Simulation summary

With optB88-vdW//rev-vdW-DF2, we obtain for SiH3 adsorbed on Ru/Si-terminated CsCl-type RuSi(110) precovered with 16.5 Ru per nm² (0.97 nm² cell) (remark: the same calculation in rev-vdW-DF2 missed its lab check on clean surfaces; the program warned about an electronic state) a formation energy w.r.t. SiH₄(g) + H₂(g) of -2.07 eV and a weakening of adsorption relative to the clean surface (positive if weaker) of -0.86 eV.